r²SCAN+rVV10//rev-vdW-DF2 run on reaction Hf(N(CH3)2)* + H* → Hf* + HN(CH3)2* on Si-terminated HfSi(210) (axes b < c < a) (remark: the same calculation in rev-vdW-DF2 missed its lab check; a lower minimum lies just before the saddle; only an estimate, as no saddle converged) finished: transition-state energy relative to the separately adsorbed reactants = 1.38 eV
a collision-limit estimate on ωB97M(2)//PBE0-D3(BJ) run on gas-phase reaction [BeH2]2 → 2 BeH2 (remark: not checked against measurements) finished: upper bound on log10(k∞/s⁻¹) at 200 °C = 2.2, upper bound on log10(k∞/s⁻¹) at 300 °C = 4.6, upper bound on log10(k∞/s⁻¹) at 400 °C = 6.3
PBE0-D3(BJ)//ωB97X-D3(BJ) run on the gas-phase dissociation MoCl5(NH2) → MoCl4(NH2) + Cl (remark: not checked against measurements) finished: ΔE_diss(0 K) = 1.12 eV
HSE run on m-ZrO2 (space group P21/c) with substitutional La at 6.25% and Gd at 6.25% of cation sites plus charge-compensating vacancies at 3.12% of O sites, zero external stress, random alloy modelled by one Zr28La2Gd2O62 SQS (remark: not checked against measurements; 4f levels left out) finished: calculated band-gap energy (counting any defect levels) = 5.33 eV
r²SCAN run on amorphous multicomponent oxide with In, Ga and Zn cations in a mole ratio of 2:1:1, O atom (bonded to 2 In, 1 Ga and 1 Zn; 2.96 Å from the defect) at interstitial H (charge +1; as a hydroxyl; nearest metals In at 2.6 Å, Ga at 2.6 Å, In at 2.7 Å, Ga at 2.8 Å and In at 2.8 Å) (remark: not checked against measurements; a learned potential made the glass; without the cell's charged background, about 0.2 eV higher per unit of positive charge; with the core hole its sign may differ) finished: O 1s binding energy shift without final-state effects, relative to the O average in the defect-free film = 0.45 eV, initial-state oxygen 1s core-electron binding energy minus that of the same atom without the defect = 0.10 eV
r²SCAN run on amorphous indium-gallium oxide (1:5 In:Ga), In atom (neighbours O at 2.05, 2.14, 2.14, 2.15, 2.44 and 2.54 Å; nearest metal Ga at 2.94 Å; 4.66 Å from the defect) at an O vacancy (charge +1; the missing O was bonded to 3 Ga; nearest metals Ga at 1.8 Å, Ga at 2.2 Å, Ga at 2.2 Å, Ga at 2.7 Å and Ga at 3.4 Å) (remark: not checked against measurements; a learned potential made the glass; this method's Ga and In couplings were 30 to 70% too small in two measured radicals; the isotropic part lacks core polarization; this form is never the stable one in HSE06) finished: ¹¹⁵In isotropic hyperfine coupling constant = 143 MHz, smallest-magnitude eigenvalue of the In-115 hyperfine matrix = 138 MHz, ¹¹⁵In HFCC (intermediate-magnitude principal component) = 139 MHz, strongest principal hyperfine coupling to the indium-115 nucleus = 152 MHz
ωB97M-V without VV10//ωB97X-D3(BJ) run on gaseous Ga(acac)3, name: tris(acetylacetonato)gallium (remark: not checked against measurements) finished: static isotropic electronic polarizability α_iso = 34.9 Å3
DD-r²SCAN run on 4H-CSi, O(i)–Va(Si) complex, lowest-energy structure taken separately for each charge (remark: not checked against measurements) finished: lowest principal value of the elastic dipole tensor for q = -1, EF = E_VBM (positive = expansive) = -14.7 eV, middle eigenvalue of the elastic dipole tensor, charge state -1, EF at the valence band maximum (positive for lattice expansion) = 6.5 eV, maximum eigenvalue of the elastic dipole tensor Pij for q = -1 and EF = E_VBM (positive = expansive) = 14.4 eV
HSE06 ΔSCF on r²SCAN+rVV10 geometries run on clean Si(100)-p(2×2) surface with asymmetric dimers, O atom (bonded to C) of intact adsorbed CO2, adsorption density 0.85 nm⁻² (remark: not checked against measurements; less sure, as electrons probably drifted into a level that the hole pulls down) finished: ΔEB(O 1s) relative to C-bonded O in CO2 gas = -5.38 eV
HSE06 on r²SCAN geometries run on amorphous In-Ga-Zn oxide (In:Ga:Zn = 1:1:4), O atom (bonded to 1 In, 1 Ga and 1 Zn; to 1 In, 1 Ga and 2 Zn without the defect; 1.74 Å from the defect) at an O vacancy (charge +2; the missing O was bonded to 1 In, 1 Ga and 1 Zn; nearest metals Ga at 1.9 Å, In at 2.1 Å, Zn at 2.3 Å, Zn at 3.2 Å and Zn at 3.3 Å) (remark: such values missed their lab check; a learned potential made the glass; includes a lasting rearrangement of the glass) finished: nuclear quadrupole coupling constant C_Q of ¹⁷O = 4.99 MHz
PBEsol on HSE06 geometries run on hexagonal GaN, Va(Ga)–Ge(Ga) complex, charge 0, spin 1, about C1 symmetry, nucleus: Ga with 4 N at 1.92 to 1.95 Å, 1.92 Å from the atom with the most spin, the higher in isotropic coupling's size of 2 such finished: e²qQ/h for ⁶⁹Ga = 10.4 MHz, spin-up minus spin-down electron count in the atom's Voronoi cell = 0.000 electrons
a collision-limit estimate on PBE0-D3(BJ) run on the gas-phase reaction [CdF2]2 → 2 CdF2 (remark: not checked against measurements) finished: upper bound on log10(k∞/s⁻¹) at 200 °C = 2.3, upper bound on log10(k∞/s⁻¹) at 300 °C = 4.8, upper bound on log10(k∞/s⁻¹) at 400 °C = 6.5
HSE06 + transition-state theory with a kT/h prefactor run on oxygen vacancy (V_O) close to the interface between amorphous HfO2 and amorphous InGaZnO4, 5.7 Å into the amorphous HfO2 from interface 1, total charge +2, reaction: H in the O vacancy + H on a nearby anion → the vacancy + H2 (remark: one path at one site in one model; the reactants have a lower arrangement; not checked against measurements) finished: common logarithm of the forward rate coefficient in s⁻¹, with zero-point correction, at 125 °C = 8.3, common logarithm of the forward rate coefficient in s⁻¹, with zero-point correction, at 400 °C = 10.4
r²SCAN ΔSCF on r²SCAN+rVV10 geometries run on am-SiO2 with a surface OH concentration of 4.1 per nm², O atom (in a molecule with no bond to the surface; bonded to H and C; donating an H bond to O) of intact adsorbed acetic acid, adsorption density 0.69 nm⁻² (remark: its lab check passed, but had no case like this; one small patch, and a learned potential made the glass; the surface is metastable, as it has a lower form) finished: O 1s XPS peak position on a binding-energy scale zeroed at the adsorbate-free surface's vacuum level and calibrated with one measured line = 539.69 eV, ΔEB(O 1s) relative to the substrate line = 1.48 eV, O 1s CLS in the initial-state approximation, relative to the substrate peak = 1.04 eV, final-state term of ΔEB(O 1s) relative to the substrate peak = 0.44 eV
r²SCAN + one-dimensional multiphonon theory with HSE06 coupling run on baddeleyite-type HfO2, Va(O)–Sn(Hf) complex, O sublattice position coordinated by 3 Hf atoms, mean separation 2.08 Å, total spin magnetization 1 μB (charge state -1), 0 μB (charge state -2) (remark: such values missed their lab check badly, and real capture can be far faster) finished: σn (direct multiphonon, 300 K, q = -1) = 1.2e-17 cm²
HSE run on one N atom replacing one O atom in amorphous In-Ga-Zn oxide (In:Ga:Zn atomic ratio 5:1:6), EF = EC, relative to ½N2 and ½O2, O site bonded in the pristine host to Zn at 1.94, 1.97 and 2.03 Å and In at 2.10 Å (remark: a learned potential made the glass; not checked against measurements, and a related check on crystals missed; a single hole may be bound too weakly; one site in one model) finished: defect formation energy E^f[X^q] for q = 0 = 4.97 eV
ωB97M-V//ωB97X-D3(BJ) run on gaseous InH2Me, name: dihydrido(methyl)indium finished: energy change on structural relaxation of the cation after vertical ionization = -1.11 eV, anion relaxation energy (E_relaxed − E_neutral geometry) = -0.30 eV
a collision-limit estimate on ωB97M-V//PBE0-D3(BJ) run on gas-phase reaction Hf(NEtMe)(OMe)3 → Hf(OMe)3 + NEtMe (remark: not checked against measurements) finished: upper bound on log10(k∞/s⁻¹) at 200 °C = -20.3, upper bound on log10(k∞/s⁻¹) at 300 °C = -13.1, upper bound on log10(k∞/s⁻¹) at 400 °C = -8.0
DD-PBE0 on r²SCAN+rVV10 geometries run on La-doped anatase TiO2 with 2 La substituting for Ti and 1 oxygen vacancy per 16 formula units, most stable configuration found, fully relaxed cell, P1 symmetry (remark: not checked against measurements; the anatase cell is partly reconstructed; functionals give different space groups) finished: calculated band-gap energy = 3.62 eV
HSE06 on r²SCAN+rVV10 geometries run on 5-layer stack of BN in Ab Bc Ab Bc Ca stacking, stacking order: bottom → top, anions: uppercase (remark: not checked against measurements) finished: mean electrostatic potential at the atomic positions in layer 2 referenced to that in layer 1 (bottom layer counted first) = 129.6 mV, mean electrostatic potential at the atomic positions in layer 3 referenced to that in layer 2 (bottom layer counted first) = -110.0 mV, mean electrostatic potential at the atomic positions in layer 4 referenced to that in layer 3 (bottom layer counted first) = 113.8 mV, mean electrostatic potential at the atomic positions in layer 5 referenced to that in layer 4 (bottom layer counted first) = 91.6 mV
rev-vdW-DF2 run on Cu-doped ferromagnetic Co(0001) (one Co site substituted, 4.0 Å below the surface) (remark: this method missed its lab check on pure metals) finished: formation energy of substitutional Cu on the Co site, referenced to solid Cu and ferromagnetic solid Co = 0.44 eV
RPBE//rev-vdW-DF2 run on SiFI on Ru/Si-terminated RuSi(110) (CsCl prototype) (remark: the same calculation in rev-vdW-DF2 missed its lab check) finished: reaction energy of formation from gaseous HF, SiH4, HI and H2 = -2.24 eV
B2GP-PLYP-D3(BJ)//ωB97X-D3(BJ) run on gas-phase ion-pair formation e⁻ + SnH2Et → SnHEt⁺ + H⁻ + e⁻ (remark: not checked against measurements) finished: thermodynamic energy threshold E_thr at 0 K = 9.25 eV
RPBE ΔSCF on r²SCAN+rVV10 geometries run on gaseous 2-butyne, C atom (bonded to 3 H and C; one of 2 alike), single molecule in vacuum finished: C 1s binding energy (referenced to the vacuum level, calibrated to one measured line) = 291.34 eV, C 1s binding energy shift relative to C bonded to 4 H in gas-phase CH4 = 0.50 eV
r²SCAN on r²SCAN+rVV10 geometries run on bare NiSi(010), in the setting Pnma, whose b is the shortest axis, Mo atom (in Cl4Mo; bonded to 4 Cl, and to Si of the surface) of reacted MoCl5 (split into Cl4Mo (on Ni and Si) and Cl (on Si)), coverage 0.89 per nm² (remark: the thin slab distorts; the surface is metastable, as it has a lower form; other products may be lower) finished: Bader effective charge of molybdenum in the ground state = 1.08 e, Bader charge of Mo with the core hole (hole charge included) = 0.75 e, Mo local magnetic moment (spin part, ground state) = 2.33 μB, Mo local spin moment in the core-ionized state = 1.73 μB, screening electrons gained by the adsorbate with the core hole (Bader count, which overstates charge transfer) = 1.16
rev-vdW-DF2 run on unmodified TiN (100) surface, ordered monolayer of the phosphonic acid C8H19O3P (R-PO(OH)2 → RPO3H* + ½ H2, R = octyl), areal density 4.48 nm⁻², 2-molecule supercell (remark: this kind of calculation missed its lab check; such changes were mostly too negative) finished: work function change upon coating = 0.37 eV
r²SCAN+rVV10 run on uncovered (110) face of molybdenum, surface Mo atom (bonded to 10 Mo, and to 2 C and Ru of the adsorbate; 0.1 Å below the adsorbate-free surface's top heavy atom) beside intact adsorbed tricarbonyl(1,3-cyclohexadiene)ruthenium, adsorption density 0.89 nm⁻² finished: shortest Mo-Mo bond distance = 2.63 Å, maximum Mo–Mo bond length = 3.21 Å, shortest Mo–C bond length to the adsorbate = 2.17 Å, maximum Mo–C bond distance to the adsorbate = 2.18 Å, surface–adsorbate Mo–Ru bond length = 2.74 Å
PBEsol (partly with r²SCAN force constants) + T-matrix and Boltzmann transport run on zinc-blende AlP [F-43m], Mg on Al's site, charge -1, no free-carrier scattering, 1e20 defects/cm³ (remark: the same calculation in r2SCAN missed its lab check on dopants that give free carriers; the defect's scattering is probably a little low) finished: lattice thermal conductivity κL at 300 K including only the force-constant perturbation of the defect = 60.4 W/(m·K)
HSE06 on r²SCAN geometries run on amorphous In-Ga-Zn oxide (In:Ga:Zn = 1:3:2), Ga atom (bonded to 4 O; 4.00 Å from the defect) at interstitial H (charge -1; as a hydroxyl; nearest metals Ga at 2.4 Å, Zn at 2.6 Å, In at 2.9 Å, Zn at 3.0 Å and Zn at 3.0 Å) (remark: such values missed their lab check; a learned potential made the glass; metals trap two of the electrons, and in HSE06 such forms are almost never as stable as charge +1; includes a lasting rearrangement of the glass) finished: ⁷¹Ga quadrupole coupling constant (C_Q) = -11.5 MHz
RPBE//rev-vdW-DF2 run on reaction Ta((CH3)3CN)(CH3NCH2)(N(CH3)2)2* → Ta((CH3)3CN)(N(CH3)2)2* + CH3NCH2* on N-terminated ε-TaN(10-11) finished: activation barrier relative to the adsorbed reactant = 0.17 eV
ωB97X-D3(BJ) run on gaseous Cr(acac)⁺, quintet, cation of: (acetylacetonato)chromium finished: chromium–oxygen distance (centre to ligand) = 1.855 Å, O-Cr-O bond angle = 96 °
ωB97X-D3(BJ) run on intermediate of the gas-phase reaction Hf(CH3O)3Cp + cyclo[OSiH2OSiH2] → Hf(OSiH2OSiH2OCH3)(CH3O)2Cp, singlet, with both the old and the new bonds; second reactant: a molecular model of a siloxane ring of two Si; surface modeled: silica finished: S_rel (298 K, 1 bar, separated reactants as zero) = -194.3 J/(mol K), q_Hirshfeld (first reactant fragment) = 0.16 e